Simulation summary

Crystal	Case	Method	Remark	Result
interstitial O near the interface of Al2O3 on Ge(001)	0.5 Å into the Ge from interface 2, the lower (001) face of Ge against Al2O3, bonded to 3 Ge at charge 0, bonded to 1 Al + 2 Ge at charge -2, Fermi level at the VBM of Ge, against O2 molecules	HSE06 hybrid DFT	one site in one model; not converged with the cell's size; not checked against measurements	formation energy (charge 0) -1.83 eV
V_O in a-SnO2	mean over sites, E_F = E_c, versus ½O2	DD-PBE0	a learned potential made the glass; not checked against measurements	formation energy (charge +2) 2.28 eV
CHCHCC surface species on a Ni2Al3(10-11) slab with aluminum termination	-	rev-vdW-DF2	this method missed its lab check	formation energy (against CH4(g) and H2(g)) 4.76 eV
CH2 on Cl/Ir(111) at an Cl precoverage of 7.8 atoms/nm²	1.03 nm² surface supercell	rev-vdW-DF2	this method missed its lab check on clean surfaces; the layer rearranges into a higher form than its reference, and a lower one may exist; the search may have missed a lower arrangement of the layer	formation energy (against CH4(g) and H2(g)) 1.40 eV
interstitial-type C defect near the boundary of non-crystalline Al2O3 on non-crystalline InGaZn4O7	1.3 Å into the amorphous Al2O3 from interface 2, bonded to 2 O + 1 Zn at charge +2, bonded to 1 Al + 1 In + 2 O at charge 0, Fermi level at the VBM of amorphous InGaZn4O7, against graphite	r2SCAN meta-GGA	one site in one model; includes a wider rearrangement of the stack; not converged with the cell's size; not checked against measurements	formation energy (charge +1) 2.59 eV; formation energy (charge 0) 4.26 eV
cyclo[CCHCHCHCHCH] adsorbed on Si-terminated tetragonal WSi2(112) precovered with 14.5 Si per nm²	1.24 nm² surface supercell	RPBE//rev-vdW-DF2	the same calculation in rev-vdW-DF2 missed its lab check on clean surfaces; the surface itself rearranges; the layer rearranges into a lower form than its reference; the search may have missed a lower arrangement of the layer	formation energy (against CH4(g) and H2(g)) 6.76 eV; change in adsorption energy from the clean surface (positive if weaker) -0.06 eV
an O vacancy near the interface of amorphous Al2O3 on ZnO(11-20)	0.5 Å into the amorphous Al2O3 from interface 1, at a site bonded to 2 Al + 1 Zn, Fermi level at the VBM of ZnO, against O2 molecules	r2SCAN meta-GGA	one site in one model; a lower structure may be missing; not checked against measurements	formation energy (charge +2) 0.98 eV
interstitial-type O defect near the boundary of non-crystalline Al2O3 on non-crystalline In3GaZn2O8	2.9 Å into the amorphous Al2O3 from interface 2, bonded to 2 Al + 1 In at charge +2, bonded to 2 Al + 1 Zn at charge -2, Fermi level at the VBM of amorphous In3GaZn2O8, against O2 molecules	HISS	one site in one model; the defect moves or rebonds away from this site; not checked against measurements	formation energy (charge +1) -0.31 eV; formation energy (charge 0) 1.08 eV
NH2NH adsorbed on a Ru(10-15) slab already carrying 2.4 Me-amd per nm²	1.69 nm² cell, Me-amd: N,N'-dimethylacetamidinate	rev-vdW-DF2	this method missed its lab check on clean surfaces	formation energy (against NH3(g) and H2(g)) 0.71 eV
interstitial-type Ga defect near the boundary of non-crystalline HfO2 on non-crystalline InGaZn4O7	5.0 Å into the amorphous HfO2 from interface 1, bonded to 6 O at charge +3, Fermi level at the VBM of amorphous InGaZn4O7, against α-Ga	HSE06 hybrid DFT	one site in one model; a hybrid's energy for a metal is a doubtful reference; not checked against measurements	formation energy (charge +3) -8.01 eV
substitutional Si on an Al site near the amorphous Al2O3/amorphous InGa3Zn2O8 interface	1.2 Å into the amorphous Al2O3 from interface 2, at a site bonded to 4 O, Fermi level at the VBM of amorphous InGa3Zn2O8, against Si and fcc Al	HISS	one site in one model; a hybrid's energy for a metal is a doubtful reference; not checked against measurements	formation energy (charge +1) -3.28 eV
O interstitial in amorphous In-Ga-O (In:Ga = 1:5)	mean over 3 sites with 1 In + 3 Ga around the defect's anion, Fermi level at the conduction band minimum, against ½O2	HSE06 hybrid DFT	a learned potential made the glass; not checked against measurements, and a related check on crystals missed	formation energy (charge -2) -1.69 eV
V_O defect in the interface region of a-La2O3 on a-HfO2	0.5 Å deep in a-HfO2 from interface 1, bonded to 2 Hf and 2 La, for E_F at the valence band edge of a-La2O3 and O2 molecules as the reservoir	r2SCAN meta-GGA	one site in one model; a lower structure may be missing; not checked against measurements	formation energy (charge +2) 0.75 eV
HCOO* on Rh(211) at an EtCp precoverage of 1.7 nm⁻²	1.78 nm² surface supercell	rev-vdW-DF2	this method missed its lab check on clean surfaces	formation energy (against H2O(g), CH4(g) and H2(g)) 0.57 eV
CH3CO adsorbed on Al-terminated NiAl(100)	-	optB88-vdW//rev-vdW-DF2	the same calculation in rev-vdW-DF2 missed its lab check	formation energy (against CH4(g), H2O(g) and H2(g)) 0.11 eV
interstitial H at the interfaces of SiO2 on both polar surfaces of Al0.25Ga0.75N	depth 3.6 Å in a-SiO2 from interface 2 (N-face Al0.25Ga0.75N (000-1) against SiO2), coordinated by 1 O at q = +1, by 1 Ga at q = -1, E_F = E_VBM(Al0.25Ga0.75N), H2-molecule reference	HISS	one site in one model; not checked against measurements	formation energy (charge +1) -3.40 eV